Calculated properties

Q: What does r²SCAN+U give for Mg4VO5 (R-3m) (temperature: 300) (remark: without scattering by spins)?
A: The lattice thermal conductivity in its best direction at 300 K by the Boltzmann equation in r2SCAN+U is 31.75 W/(m K), the mean lattice thermal conductivity with one isotope of each element at 300 K by the Boltzmann equation in r2SCAN+U is 30.07 W/(m K), the lattice thermal conductivity along a at 300 K by the Boltzmann equation in r2SCAN+U is 31.75 W/(m K), the lattice thermal conductivity along b at 300 K by the Boltzmann equation in r2SCAN+U is 31.75 W/(m K) and the lattice thermal conductivity along c at 300 K by the Boltzmann equation in r2SCAN+U is 19.05 W/(m K).

Q: What does a learned potential, at 300 K with vibrations, on a structure that the potential relaxed and DFT didn't give for V3Co2SiO (Fd-3m)?
A: The volume at 300 K with vibrations by a learned potential is 10.93 Å³ per atom.

Task: estimate the DFT-r2SCAN result for a (1 1 2) slab of Bi8SiF6 (I4mm) (remark: perhaps lowered by a distortion).
Answer: surface energy 0.05 J/m²

Q: What does DFT-r2SCAN give for MgGaAlO4 (P4122)?
A: The density is 4.55 g/cm³, the energy above competing phases is -16 meV/atom and the cohesive energy is 5.63 eV/atom.